Computed values

ZrInAl2 (I-4m2), neutral Al vacancy (site 1 of 2), 36-atom cell, from the pure elements
functional: DFT (r2SCAN)
defect formation energy: 2.15 eV

TaCu3Zn2 (P4/mmm)
functional: r²SCAN+SOC
density of states within about 0.4 eV of the Fermi energy: 0.394 states/eV per atom

AuAg4Al (Cmmm), (0 1 0)-oriented surface, thickness t = 12.5 Å
functional: DFT-PBEsol
surface energy σ: 1.19 J/m^2

K2SO3 (P-3m1), chlorine on the oxygen site, on 1 of 18 sublattice sites
functional: DFT-PBEsol
calculated width of the largest electronic gap close to E_F: 2.398 eV
calculated occupied-unoccupied gap: 0.903 eV

TiCoNi4Al4 (Cm)
functional: hybrid DFT (HSE06)
density of states within about 0.2 eV of the Fermi energy: 0.287 states/eV per atom

SiO2 (P2_1/c), (0 0 1)-oriented surface, thickness t = 12.3 Å
functional: MS0
electron affinity: 2.19 eV
experiment: SiO2 (amorphous): electron affinity = 0.9 eV (300 K, approximate)

TiV5 (Cmmm), (1 0 0)-oriented surface, thickness t = 8.6 Å
functional: PET-OMat-S (machine-learned potential)
surface energy σ: 2.11 J/m^2

NiCuAl (Cmcm)
functional: N12
remark: doubtful: it includes the strain energy of another functional's geometry
formation energy from the elements: -0.42 eV per atom

TiW7 (Im-3m), Zr substituting for Ti, 1 in 4
functional: r²SCAN+SOC
remark: doubtful: it includes the strain energy of another functional's geometry
ΔE_sub: 0.90 eV

Ca2Au3Zn6 (P31m), neutral zinc antisite on the gold site, 33-atom simulation cell, with respect to the elemental phases
functional: DFT (r2SCAN)
defect formation energy: 0.89 eV

Sr2Ag2ZrS5 (C2/m)
functional: DFT (LDA)
remark: doubtful: the gap is so narrow that the bands may be inverted
electron band mass: 0.43 m₀

SrO2 (Cmcm), (1 0 0)-oriented surface, thickness t = 7.7 Å
functional: HSE12
electron affinity: 1.08 eV

Ge7S3SeTe3 (P1), Sb substituting for Ge (next to 1 S and 2 Se), 1 in 14
functional: DFT-PBEsol
calculated occupied-unoccupied gap: 0.000 eV

V3C2 (P4/mbm)
functional: hybrid DFT (HSE06)
c33: 569.1 GPa
c44: 192.6 GPa
maximum zone-centre vibrational frequency of the computational cell: 633.0 cm^-1
ν_H: 0.253
polycrystalline P-wave velocity: 9.436 km s⁻¹
polycrystalline transverse sound velocity: 5.424 km s⁻¹

CoNi2Cu2Al5 (P4mm), lead on the aluminum site (next to 6 Al, 4 Co and 4 Cu), on 1 of 20 sublattice sites
functional: MACE-MPA-0 (machine-learned potential)
ΔE_sub: 3.04 eV

MgHgS2 (Cm), (010) surface, 10.3 Å film
functional: sX-LDA
ionization energy: 6.67 eV

CaFeO2Cl (C2/m)
functional: PBEsol+DMFT
largest persistent d-electron local moment in the paramagnet: 4.704 μB
max. d-shell μ_inst: 4.731 μB

Ti6Ni3AgAl2 (I4mm)
functional: DFT (r2SCAN)
calculated bandgap: 0.00 eV

Ti2Ni (I4/mmm), (1 1 0)-oriented surface, thickness t = 12.6 Å
functional: r²SCAN+rVV10
surface energy σ: 2.35 J/m^2

Mg2Ni10As3P (C2)
functional: DFT (r2SCAN)
crystallographic density D_x: 7.174 g/cm³
nearest-neighbor distance averaged over all atoms: 2.298 Å
lattice constant a: 7.449 Å
unit-cell edge length b: 8.960 Å
lattice parameter c: 7.008 Å
interaxial angle β in the conventional cell: 118.1 degrees

HfSnS2Te2 (P2/m), ultrathin sheet, layer number N = 1
functional: rev-vdW-DF2
remark: doubtful
WF: 5.58 eV

CaO2, thin (001)-oriented layer, approx. thickness 14 Å, Sr instead of the outermost Ca
functional: HLE16
ionization energy: 4.44 eV

In2GaTe2Se (I4mm), neutral Ga vacancy, 30-atom cell
functional: HSEsol
density of states within about 0.4 eV of the Fermi energy: 0.345 states/eV per atom

Co3Pt2Pd2Ni (P-4m2), Cu substituting for Pd, 1 in 8
functional: r²SCAN+rVV10
density of states within about 0.4 eV of the Fermi energy: 0.864 states/eV per atom
degree of spin polarisation around E_F: -65.72 %
total spin magnetic moment of the cell: 34.03 μB
max. atomic spin moment m_s: 2.211 μB